[r2SCAN+rVV10] polar orthorhombic (Pca21) Hf0.5Zr0.5O2 with Ge on 6.25% of the cation sites and Ce on 6.25% of the cation sites, stress-free, one quasi-random Hf14Zr14Ge2Ce2O64 cell, single domain, axis 1 the long one and 3 along the polarization as counted from fluorite (remark: not checked against measurements; uncertain, as one strain is very soft): piezoelectric constant d33 = -3.2 pm/V, piezoelectric constant d31 = -4.7 pm/V, piezoelectric constant d32 = -2.7 pm/V, piezoelectric constant d15 = -5.2 pm/V, piezoelectric constant d24 = 13.7 pm/V
[LDA] Hf0.5Zr0.5O2 in the polar orthorhombic Pca2_1 structure with Al replacing 3.12% and Gd replacing 3.12% of the cations, charge-balanced by vacancies on 1.56% of the O sites, stress-free, one quasi-random Hf15Zr15AlGdO63 cell, single domain, axis 1 the long one and 3 along the polarization as counted from fluorite (remark: not checked against measurements): piezoelectric constant d33 = -3.1 pm/V, piezoelectric constant d31 = -1.3 pm/V, piezoelectric constant d32 = -2.3 pm/V, piezoelectric constant d15 = -1.1 pm/V, piezoelectric constant d24 = 10.6 pm/V, piezoelectric constant d33,f of a clamped film (along c) = -4.27 pm/V
[r2SCAN+rVV10] polar orthorhombic (Pca21) Hf0.25Zr0.75O2 with Al on 6.25% of the cation sites and compensating vacancies on 1.56% of the O sites, stress-free, one quasi-random Zr23Hf7Al2O63 cell, single domain, axis 1 the long one and 3 along the polarization as counted from fluorite (remark: not checked against measurements; functionals disagree widely): piezoelectric constant d33 = -2.0 pm/V, piezoelectric constant d33,f of a clamped film (along c) = -3.94 pm/V
[r2SCAN+rVV10] ZrO2 in the polar orthorhombic Pca2_1 structure with Y replacing 3.12% and Gd replacing 3.12% of the cations, charge-balanced by vacancies on 1.56% of the O sites, stress-free, one quasi-random Zr30YGdO63 cell, single domain, axis 1 the long one and 3 along the polarization as counted from fluorite (remark: not checked against measurements): piezoelectric constant d33 = -2.8 pm/V, piezoelectric constant d31 = -1.5 pm/V, piezoelectric constant d32 = -3.5 pm/V, piezoelectric constant d15 = -2.4 pm/V, piezoelectric constant d24 = 8.5 pm/V, piezoelectric constant d33,f of a clamped film (along c) = -4.40 pm/V
[LDA] Ca-Sn co-doped wurtzite AlN with 25% Ca and 25% Sn on the cation sites, stress-free, one quasi-random Al24Ca12Sn12N48 cell, single domain (remark: the same calculation in r2SCAN+rVV10 missed its lab check; the gap is narrow, which makes responses unsure): piezoelectric constant d33 = 14.0 pm/V, piezoelectric constant d31 = -6.1 pm/V, piezoelectric constant d15 = -6.5 pm/V, piezoelectric constant d33,f of a clamped film (along c) = 8.11 pm/V
[r2SCAN] polar orthorhombic (Pca21) Hf0.75Zr0.25O2 with Si on 6.25% of the cation sites, stress-free, one quasi-random Hf23Zr7Si2O64 cell, single domain, axis 1 the long one and 3 along the polarization as counted from fluorite (remark: not checked against measurements; uncertain, as one strain is very soft): piezoelectric constant d33 = -5.0 pm/V, piezoelectric constant d31 = -12.0 pm/V, piezoelectric constant d32 = 0.8 pm/V, piezoelectric constant d15 = -22.9 pm/V, piezoelectric constant d24 = 8.0 pm/V
[r2SCAN+rVV10] polar orthorhombic (Pca21) HfO2 with Sc on 6.25% of the cation sites and H on 3.12% of the anion sites, stress-free, one quasi-random Hf30Sc2O62H2 cell, single domain, axis 1 the long one and 3 along the polarization as counted from fluorite (remark: not checked against measurements): piezoelectric constant d33 = -1.8 pm/V, piezoelectric constant d31 = -2.4 pm/V, piezoelectric constant d32 = -2.0 pm/V, piezoelectric constant d15 = -2.4 pm/V, piezoelectric constant d24 = 5.9 pm/V, piezoelectric constant d33,f of a clamped film (along c) = -3.11 pm/V
[r2SCAN+rVV10] Pca2₁ Hf0.75Zr0.25O2 with 3.12% Ca on cation sites, compensated by vacancies on 1.56% of O sites, stress-free, one quasi-random Hf23Zr8CaO63 cell, single domain, axis 1 the long one and 3 along the polarization as counted from fluorite (remark: not checked against measurements): piezoelectric constant d33 = -2.1 pm/V, piezoelectric constant d31 = -1.7 pm/V, piezoelectric constant d32 = -2.5 pm/V, piezoelectric constant d15 = -2.2 pm/V, piezoelectric constant d24 = 6.7 pm/V, piezoelectric constant d33,f of a clamped film (along c) = -3.49 pm/V
[LDA] polar o-phase ZrO2 (Pca2_1) doped with Sr on 3.12% of cation sites, with 1.56% of the O sites vacant for charge compensation and a further 1.56% vacant uncompensated, stress-free, one quasi-random Zr31SrO62 cell, single domain, axis 1 the long one and 3 along the polarization as counted from fluorite (remark: not checked against measurements): piezoelectric constant d33 = -4.4 pm/V, piezoelectric constant d31 = 0.9 pm/V, piezoelectric constant d32 = -3.4 pm/V, piezoelectric constant d15 = -0.9 pm/V, piezoelectric constant d24 = 9.3 pm/V, piezoelectric constant d33,f of a clamped film (along c) = -5.33 pm/V
[r2SCAN] polar orthorhombic (Pca21) HfO2 with Y on 6.25% of the cation sites and V on 6.25% of the cation sites, stress-free, one quasi-random Hf28Y2V2O64 cell, single domain, axis 1 the long one and 3 along the polarization as counted from fluorite (remark: not checked against measurements; functionals disagree widely): piezoelectric constant d33 = -2.1 pm/V, piezoelectric constant d33,f of a clamped film (along c) = -5.37 pm/V
[LDA] layer-doped Pca21 ZrO2 (Al cation fraction 6.25%, adjacent cation planes parallel to the ab plane filled in succession, charge compensated by vacancies on 1.56% of the O sublattice), stress-free, Zr30Al2O63 cell, single domain, axis 1 the long one and 3 along the polarization as counted from fluorite (remark: not checked against measurements): piezoelectric constant d33 = -2.7 pm/V, piezoelectric constant d31 = -1.3 pm/V, piezoelectric constant d32 = -2.7 pm/V, piezoelectric constant d15 = -1.8 pm/V, piezoelectric constant d24 = 10.8 pm/V, piezoelectric constant d33,f of a clamped film (along c) = -4.07 pm/V
[LDA] polar orthorhombic (Pca21) HfO2 with La on 9.38% of the cation sites and V on 9.38% of the cation sites, stress-free, one quasi-random Hf26La3V3O64 cell, single domain, axis 1 the long one and 3 along the polarization as counted from fluorite (remark: not checked against measurements): piezoelectric constant d33 = -5.4 pm/V, piezoelectric constant d31 = -65.3 pm/V, piezoelectric constant d32 = -2.9 pm/V, piezoelectric constant d15 = -3.1 pm/V, piezoelectric constant d24 = 4.6 pm/V, piezoelectric constant d33,f of a clamped film (along c) = -9.02 pm/V
[HSE06] polar orthorhombic (Pca21) HfO2 with Y on 3.12% of the cation sites and V on 3.12% of the cation sites, stress-free, one quasi-random Hf30YVO64 cell, single domain, axis 1 the long one and 3 along the polarization as counted from fluorite (remark: not checked against measurements): piezoelectric constant d33 = -2.0 pm/V, piezoelectric constant d31 = -7.6 pm/V, piezoelectric constant d32 = -1.3 pm/V, piezoelectric constant d15 = -8.3 pm/V, piezoelectric constant d24 = 5.6 pm/V, piezoelectric constant d33,f of a clamped film (along c) = -3.91 pm/V
[HSE06] Na-Sc co-doped wurtzite ZnO with 8.33% Na and 8.33% Sc on the cation sites, stress-free, one quasi-random Zn40Na4Sc4O48 cell, single domain (remark: the same calculation in r2SCAN+rVV10 missed its lab check): piezoelectric constant d33 = 14.9 pm/V, piezoelectric constant d31 = -6.4 pm/V, piezoelectric constant d15 = -9.3 pm/V, piezoelectric constant d33,f of a clamped film (along c) = 7.56 pm/V
[PBEsol] polar orthorhombic (Pca21) Hf0.5Zr0.5O2 with Y on 12.5% of the cation sites and Mo on 6.25% of the cation sites, stress-free, one quasi-random Hf13Zr13Y4Mo2O64 cell, single domain, axis 1 the long one and 3 along the polarization as counted from fluorite (remark: not checked against measurements): piezoelectric constant d33 = -2.9 pm/V, piezoelectric constant d31 = -4.9 pm/V, piezoelectric constant d32 = -2.3 pm/V, piezoelectric constant d15 = -4.5 pm/V, piezoelectric constant d24 = 9.3 pm/V, piezoelectric constant d33,f of a clamped film (along c) = -5.06 pm/V
[PBEsol] Be-Zr co-doped wurtzite GaN with 25% Be and 25% Zr on the cation sites, stress-free, one quasi-random Ga24Be12Zr12N48 cell, single domain (remark: the same calculation in r2SCAN+rVV10 missed its lab check): piezoelectric constant d33 = 10.9 pm/V, piezoelectric constant d31 = -4.3 pm/V, piezoelectric constant d15 = -1.9 pm/V, piezoelectric constant d33,f of a clamped film (along c) = 6.87 pm/V